* MgPtSn (R-3m): DFT-r2SCAN mean absorption of a small sphere in water from 700 to 1350 nm 4.2 μm² per μm³, mean absorption of a small sphere in water from 400 to 700 nm 24.4 μm² per μm³
* rhombohedral Tl2SrSe2 (R-3m, rhombohedral): r2SCAN+rVV10 computed least direct gap 1.64 eV
* rhombohedral ScAlO3 (R3c, rhombohedral), temperature: 300: Boltzmann equation in PET-MAD, on a structure that the potential relaxed and DFT didn't share of the lattice thermal conductivity that is tunnelling between modes at 300 K by the Boltzmann equation in a learned potential 4 %, share of the heat-carrying phonons' scattering that is by four-phonon collisions at 300 K by the Boltzmann equation in a learned potential 2 %, free path beyond which half of the heat is carried at 300 K by the Boltzmann equation in a learned potential 43.3 nm
* SbAs (P63mc): HSE06+D3 magnetic moment 0.00 μB/atom